DFT results

As measured, bulk ZnTe (F-43m) has a band gap of 2.26 eV (bulk). At the HSE06@PBE level, the (110) surface of ZnTe (space group F-43m) (15.0 Å film) shows a calculated smallest direct gap of 2.513 eV.
According to DFT-PBEsol, a neutral lithium-site vacancy (VLi) in ilmenite-type lithium niobate (40 atoms per supercell) has a net spin moment of the cell of 0.999 μB and a largest spin moment on one atom of 0.062 μB.
According to HSE06@PBE, a neutral selenium-site vacancy (VSe) (3-fold site) in CdBe4SSe4 (space group Imm2) (30 atoms per supercell) has a calculated widest gap near the Fermi level of 3.006 eV and a calculated gap between filled and empty levels of 3.006 eV.
At the PBE+D3(BJ) level, a sheet of ordered GaSe0.5S0.5 (space group P6_3mc) (layer count 1) shows a hole mass (harmonic mean over directions) of 3.194 m_e.
Experimentally, Co (Fm-3m) has a mean surface energy of 1.95 J/m² (solid-vapour, near melting point). According to WC, the (0001) dhcp cobalt surface (6.0 Å thick layer) (remark: doubtful: it includes the strain energy of another functional's geometry) has a surface energy of 2.5 J/m2.
According to DFT-PBEsol, a sheet of Ge3Si3P4As2 (remark: doubtful) has an electron affinity of 4.0 eV.
At the PBE+D3(BJ) level, the (11-20) surface of InBP2 (space group P3m1) (7.3 Å film) shows an ionization energy of 4.8 eV.
At the DFT-PBE level, a neutral cadmium-site vacancy (VCd) (site 5 of 5) in ordered Mg0.375Cd0.625Se0.25Te0.75 (space group R3m) (48-atom supercell, elemental reference states) (remark: doubtful: it includes the strain energy of another functional's geometry) shows a formation energy of 2.8 eV.
According to DFT-PBEsol, Na4Li2ZnGa2 (space group Cm) has a density of states within about 0.4 eV of the Fermi level of 0.398 states/eV per atom.
According to DFT-PBEsol, ordered YAl1.5In0.5N3 (space group C2/m) has a mean electron effective mass of 0.40 m_e.
According to PBE+D4, a (100) film of ordered In0.5Ga0.5As (~12 Å thick ({11-20} of the parent hexagonal lattice), outermost As replaced by N) has an ionization energy of 4.9 eV.
According to HSE06@PBE, the (010) ordered Hg0.25Zn0.75S surface (space group Cm) (5.9 Å thick layer) has an electron affinity of 3.7 eV.
At the optB88-vdW level, Sn2Ge2Se2TeS (space group Pm) shows a volume of 29 Å³/atom.
According to HSE06@PBE, the (11-20) Ga2AlP3 surface (space group P3m1) (7.7 Å thick layer) has an ionization energy of 6.0 eV.
At the SCAN level, a neutral O interstitial in WO2 (space group P63/mmc) (24-atom cell) shows a calculated widest gap near the Fermi level of 1.095 eV and a calculated gap between filled and empty levels of 1.095 eV.
According to LAK, a neutral germanium-on-tin antisite (GeSn) in SnSi2Ge3 (space group P3m1) (24-atom supercell, elemental reference states) (remark: doubtful: it includes the strain energy of another functional's geometry) has a formation energy of -0.6 eV.